Hf2TaNbC4 (I4/mmm), Si substituting for C (next to 4 Hf, 1 Nb and 1 Ta), 1 in 16 | DFT-PBEsol | ΔE_sub 3.67 eV
In2Ga2Se5Te (Cm, #8), nanosheet, 2 layers thick | HSE06+D3(BJ) | calculated lowest direct bandgap 0.300 eV
CrRu3 (Imm2), neutral Ru-on-Cr antisite, 36-atom cell, Cr-rich | TM (remark: doubtful: it includes the strain energy of another functional's geometry) | formation energy -0.28 eV
MoB (C2/c), Zr substituting for Mo, 1 in 14 | r2SCAN+SOC | DOS within ~0.4 eV of E_F 0.402 states/eV per atom
Hf3Zr2S9Te, N replacing S (NS) (site 3 of 9) in a sheet, 1/18 substitution | DFT-r2SCAN (remark: doubtful) | vacuum work function 6.37 eV
MgSiPAs (Cc, #9), (010)-oriented surface, film thickness 16.5 Å | SCAN (remark: doubtful: it includes the strain energy of another functional's geometry) | surface energy σ 0.86 J/m²
YbCuAl2 (C2/m, #12), neutral Al vacancy (VAl), 36-atom supercell, elemental reference states | DFT-HSE06 (remark: doubtful: it includes the strain energy of another functional's geometry) | formation energy 1.45 eV
BaRu2Ge2 (Fddd, #70) | GAM | DOS within ~0.2 eV of E_F 0.293 states/eV per atom
K2NiO2 (I4/mmm), (110) surface, 5.5 Å film | LDA+U | maximum site-projected spin moment 1.363 μ_B
Rb2Li2Zn2TeS3 (C2, #5) | DFT-PBEsol (remark: doubtful: it relaxed to a cell whose proportions differ from the given one's by over 8%) | conduction-band effective mass 0.23 m_e
TiAlNb2C4 (C2/m, #12), (010)-oriented surface, film thickness 4.6 Å | DFT-HSE06 | calculated E_gap 0.00 eV
MgZn2-type CaCd2, (10-10)-oriented surface, film thickness 15.4 Å | DFT (LDA) | DOS within ~0.2 eV of E_F 0.564 states/eV per atom
Sc4ZrAg3 (P4/mmm), neutral Ag vacancy (14-fold site), 32-atom cell | DFT-r2SCAN | average outward displacement of the defect's nearest neighbors -0.044 Å | largest displacement magnitude among host-lattice atoms 0.149 Å
orthorhombic TlO4Cl, (001)-oriented surface, film thickness 7.5 Å | DFT-HSE06 | mean NN distance 1.691 Å | vertical distance between the film's topmost and bottommost nuclei 6.543 Å | closest atom–atom distance 1.424 Å
GaAl7N7As (Pm), Sc substituting for Al (site 1 of 7), 1 in 14 | DFT-HSE06 | ΔE_sub -0.69 eV
CaInCl3 (Cmcm), Pb substituting for In, 1 in 6 | optPBE-vdW | calculated widest band gap in the vicinity of the Fermi level 2.241 eV | calculated occupied-unoccupied gap 0.549 eV
double perovskite Ca2MgWO6, (010)-oriented surface, film thickness 8.3 Å | DFT-HSE06 | calculated lowest direct bandgap 3.585 eV
Sr2IrZn (R3m, #160) | DFT-r2SCAN | formation energy from the elements -0.35 eV atom⁻¹
Hf4ZrCu (P4/mmm, #123) | SOGGA | DOS within ~0.4 eV of E_F 1.067 states/eV per atom
Ag6Cu (R-3m, #166), (11-20)-oriented surface, film thickness 4.3 Å | EAM (force field) | surface energy σ 1.06 J/m²
Mg4As3 (I-43d), Pb substituting for Mg, 1 in 16 | DFT-HSE06 | ΔE_sub 1.31 eV
GaAlSeS (P3m1, #156), nanosheet, 4 layers thick | HSE06+D3 | calculated E_gap 1.19 eV
Pd4Au7 (P-1) | DFT-r2SCAN | average volume per atom 16.6 Å^3/atom
NbSe2ICl (P-1, #2), S replacing Cl (SCl), 1/6 substitution | rVV10 | cell spin magnetic moment 1 μ_B | maximum site-projected spin moment 0.425 μ_B